Formula	Space group	Case	Functional	Remark	Result
tetragonal ordered Mg0.5Zn0.5Hf0.5Zr0.5	P4mm	(110)-oriented surface, 4.4 Å film	r²SCAN+SOC	-	theoretical band gap 0.00 eV
tetragonal ordered Zr0.25Ti0.75N	I4/mmm	(100)-oriented surface, 4.3 Å film	DFT (LDA)	doubtful: it includes the strain energy of another functional's geometry	surface energy σ 1.79 J m⁻²
hexagonal Sc3Zr3MnSb2	P-62m	neutral vacant Sb site, 27-atom cell	DFT-PBEsol	doubtful: it relaxed to a cell whose proportions differ from the given one's by over 8%	D(E) averaged from about 0.4 eV below to about 0.4 eV above EF 1.186 states/eV per atom; spin polarization near the Fermi level 1.01 %; total magnetic moment per cell 1.943 μ_B; maximum atom-resolved spin moment 0.591 μ_B
trigonal In5AlAs6	P31m	(10-10)-oriented surface, 6.4 Å film	DFT-PBEsol	-	electron affinity χ 4.27 eV